the fifth intermediate in the aqueous cleavage of the Si-N bond of SiF2-NH in the ring SiF2NH(SiH2NH)2 (a cluster model of silicon nitride) by water (helped by H3PO4), 3 further explicit waters, etchant at 1 mol/L, associative path; at this point: adduct / ωB97M-V/SMD//B3LYP-D4 / Si-N Wiberg bond order (bond to the leaving group) 0.44 / charge of the central Si in Knizia's intrinsic atomic orbital scheme 1.93 e / IAO charge on the leaving N -0.96 e / Wiberg bond index of the newly formed Si–O bond 0.81
seventh transition state in the aqueous cleavage of the Si-N bond of Si(OSiH3)2(NH2)-NHSiH3 (a cluster model of silicon oxynitride) by HF with H3PO4, 3 further explicit waters, etchant at 1 mol/L, its parts already together, associative path; at this point: Si-N breaks / ωB97M-V/SMD//B3LYP-D4 / Si-N Wiberg bond order (bond to the leaving group) 0.09 / charge of the central Si in Knizia's intrinsic atomic orbital scheme 1.87 e / IAO charge on the leaving N -1.00 e
the second transition state in the aqueous cleavage of the Si-N bond of Si(CH2SiH3)(OH)2-NHSiH3 (a cluster model of SiCN) by HF with H3PO4, 3 further explicit waters, etchant at 1 mol/L, its parts already together, associative path; at this point: Si-N breaks / ωB97M-V/SMD//B3LYP-D4 / Si-N Wiberg bond order (bond to the leaving group) 0.08 / charge of the central Si in Knizia's intrinsic atomic orbital scheme 1.88 e / IAO charge on the leaving N -1.01 e
second transition state in the aqueous cleavage of the Si-N bond of Si(NHSiH3)(NH2)2-NH2 (a cluster model of silicon nitride) by two HF, 3 further explicit waters, etchant at 1 mol/L, its parts already together, associative path; at this point: 2 H transfers / ωB97M-V/SMD//B3LYP-D4 / Si-N Wiberg bond order (bond to the leaving group) 0.75 / charge of the central Si in Knizia's intrinsic atomic orbital scheme 1.78 e / IAO charge on the leaving N -1.00 e
the seventh intermediate in the aqueous cleavage of the Si-N bond of SiF2-NH in the ring SiF2NH(SiH2NH)3 (a cluster model of silicon nitride) by water (helped by H3PO4), 3 further explicit waters, etchant at 1 mol/L, associative path; at this point: adduct / ωB97M-V/SMD//B3LYP-D4 / Si-N Wiberg bond order (bond to the leaving group) 0.58 / charge of the central Si in Knizia's intrinsic atomic orbital scheme 1.93 e / IAO charge on the leaving N -0.98 e / Wiberg bond index of the newly formed Si–O bond 0.80
third transition state in the aqueous cleavage of the Si-N bond of Si(OPO(OH)2)(OH)2-NHSiH3 (a cluster model of nitride in phosphoric acid) by two HF, 3 further explicit waters, etchant at 1 mol/L, its parts already together, associative path; at this point: Si-N breaks / ωB97M-V/SMD//B3LYP-D4 / Si-N Wiberg bond order (bond to the leaving group) 0.19 / charge of the central Si in Knizia's intrinsic atomic orbital scheme 1.95 e / IAO charge on the leaving N -0.98 e
first TS of Si-N bond scission by the OH⁻ ion in aqueous solution (SiF3-NHSiH3 cluster model of silicon nitride), 1 further explicit water, etchant at 1 mol/L, associative path; at this point: Si-O forms and 2 H transfers / ωB97M-V/SMD//B3LYP-D4 / Si-N Wiberg bond order (bond to the leaving group) 0.90 / charge of the central Si in Knizia's intrinsic atomic orbital scheme 2.04 e / IAO charge on the leaving N -1.25 e / Wiberg bond order (WBO) of the forming silicon–oxygen bond 0.07
first transition state in the aqueous cleavage of the Si-N bond of Si(OSiH3)2(NH2)-NHSiH3 (a cluster model of silicon oxynitride) by F⁻ with NH4⁺, 3 further explicit waters, etchant at 1 mol/L, its parts already together, associative path; at this point: Si-F forms / ωB97M-V/SMD//B3LYP-D4 / Si-N Wiberg bond order (bond to the leaving group) 0.78 / charge of the central Si in Knizia's intrinsic atomic orbital scheme 1.82 e / IAO charge on the leaving N -1.19 e / Wiberg bond order (WBO) of the forming silicon–fluorine bond 0.14
SiF3-NHBH2 dissolved in water, unreacted, with the bond to be attacked shown as a dash / ωB97M-V/SMD//B3LYP-D4 / Si-N Wiberg bond order (bond to the leaving group) 0.76 / charge of the central Si in Knizia's intrinsic atomic orbital scheme 2.12 e / IAO charge on the leaving N -1.01 e / HOMO energy -11.646 eV / energy of the lowest unoccupied molecular orbital (which may be diffuse) 0.733 eV
first intermediate formed when H2PO4⁻ cleaves the Si-N bond of Si(NH2)2(OH)-N(SiH3)2 (a silicon nitride model cluster) in water, 3 further explicit waters, etchant at 1 mol/L, associative path; at this point: adduct / ωB97M-V/SMD//B3LYP-D4 / Si-N Wiberg bond order (bond to the leaving group) 0.68 / charge of the central Si in Knizia's intrinsic atomic orbital scheme 1.75 e / IAO charge on the leaving N -1.34 e
TS3 of the aqueous Si(NH2)2(OH)-NHSiH3 + HF reaction (Si–N cleavage, cluster model of SiN_x), 2 further explicit waters, etchant at 1 mol/L, associative path; at this point: H transfer / ωB97M-V/SMD//B3LYP-D4 / Si-N Wiberg bond order (bond to the leaving group) 0.77 / charge of the central Si in Knizia's intrinsic atomic orbital scheme 1.79 e / IAO charge on the leaving N -1.18 e
the first transition state in the aqueous cleavage of the Si-N bond of Si(NHSiH3)F2-NHSiH3 (a cluster model of silicon nitride) by HO2⁻ (keeping its O-O bond), 3 further explicit waters, etchant at 1 mol/L, associative path; at this point: Si-O forms / ωB97M-V/SMD//B3LYP-D4 / Si-N Wiberg bond order (bond to the leaving group) 0.82 / charge of the central Si in Knizia's intrinsic atomic orbital scheme 1.93 e / IAO charge on the leaving N -1.20 e / Wiberg bond order (WBO) of the forming silicon–oxygen bond 0.08
second saddle point on the aqueous acid-hydrolysis pathway of the Si-N bond in Si(NH2)3-NH2, a Si3N4 cluster model, with H3O⁺, no further explicit waters, etchant at 1 mol/L, associative path; at this point: Si-N breaks / ωB97M-V/SMD//B3LYP-D4 / Si-N Wiberg bond order (bond to the leaving group) 0.10 / charge of the central Si in Knizia's intrinsic atomic orbital scheme 1.82 e / IAO charge on the leaving N -0.85 e
Int-2 in the acidic hydrolytic breaking of the silicon–nitrogen bond of Si(NH2)3–NH2 (cluster model for silicon nitride) with aqueous H3O⁺, 2 further explicit waters, etchant at 1 mol/L, associative path; at this point: adduct / ωB97M-V/SMD//B3LYP-D4 / Si-N Wiberg bond order (bond to the leaving group) 0.43 / charge of the central Si in Knizia's intrinsic atomic orbital scheme 1.75 e / IAO charge on the leaving N -0.76 e / Wiberg bond index of the newly formed Si–O bond 0.72